Simulation summary

compound & symmetry & method & result \\
\hline
cubic La₃Mg₅ & Im3̄m & r2SCAN & unscreened Drude plasma frequency ħω_p 2.77 eV; lowest volume plasmon energy Ep 10.44 eV; localized surface plasmon resonance quality factor −ε1/ε2 at 633 nm 0.37; solar absorptance at zero transmittance 36 %; T_vis of a 10 nm film 26 %; average interband dielectric loss factor ε″ over the 800–2500 nm band 44 \\
cubic Y₄PtIn & F4̄3m & r2SCAN & unscreened Drude plasma frequency ħω_p 1.46 eV; lowest volume plasmon energy Ep 12.49 eV; solar absorptance at zero transmittance 45 %; T_vis of a 10 nm film 22 %; average interband dielectric loss factor ε″ over the 800–2500 nm band 33 \\
Mg2Nb2Ir3 & R-3m & r2SCAN & unscreened Drude plasma frequency ħω_p 3.49 eV; minimum Drude plasma frequency over polarization directions 3.14 eV; lowest volume plasmon energy Ep 15.28 eV; solar absorptance at zero transmittance 50 %; T_vis of a 10 nm film 23 %; width of the hyperbolic region 0.00 eV \\
Sc3GaS2 & Immm & r2SCAN & unscreened Drude plasma frequency ħω_p 3.03 eV; minimum Drude plasma frequency over polarization directions 2.67 eV; lowest volume plasmon energy Ep 4.60 eV; spectral width of the transmission window above the plasmon 0.00 eV; solar absorptance at zero transmittance 51 %; T_vis of a 10 nm film 33 % \\